Simulation summary

1. a free-standing (011) film of 8 cation layers cut from monoclinic (P21/c) ZrO2, with 1 H2O taken up on each face per 38 Å² cell: r2SCAN on r2SCAN+rVV10 geometries (remark: not checked against measurements; sensitive to the arrangement of H) magnitude of the vacuum-level offset between the two faces 0.00 eV
2. freestanding HfO<sub>2</sub> membrane with (-101) faces and 8 cation layers, derived from the monoclinic P21/c polymorph, H<sub>2</sub>O coverage of 2 per 35 Å² on each side: r2SCAN+rVV10 (remark: not checked against measurements; sensitive to the arrangement of H) magnitude of the vacuum-level offset between the two faces 0.00 eV, change in ionization potential relative to the bare film (from the bulk VBM, averaged over both surfaces) -0.49 eV
3. freestanding Hf<sub>0.5</sub>Zr<sub>0.5</sub>O<sub>2</sub> membrane with (110) faces and 8 cation layers, derived from the polar oIII polymorph (Pca2_1), polarization along c, alternating Hf and Zr planes, 3 O replaced by NH per 37 Å² cell on each surface: PBEsol on r2SCAN+rVV10 geometries (remark: not checked against measurements; sensitive to the arrangement of H) magnitude of the vacuum-level offset between the two faces 0.00 eV
4. isolated slab of 4 cation layers cleaved from bulk rutile TiO<sub>2</sub> (P42/mnm) along the (110) plane, 2×1 slab, coverage of 2 NH<sub>3</sub> per 38 Å² on each face: r2SCAN+rVV10 (remark: not checked against measurements; sensitive to the arrangement of H) magnitude of the vacuum-level offset between the two faces 0.00 eV, change in ionization potential relative to the bare film (from the bulk VBM, averaged over both surfaces) -2.96 eV
5. free-standing α-Al<sub>2</sub>O<sub>3</sub> in the corundum structure (R-3c, (10-10) slab, thickness = 12 cation layers), indexed with a = 4.8 Å, b = 4.8 Å, c = 13.0 Å, coverage of 3 HF per 62 Å² on each surface: r2SCAN+rVV10 (remark: not checked against measurements; sensitive to the arrangement of H) magnitude of the vacuum-level offset between the two faces 0.00 eV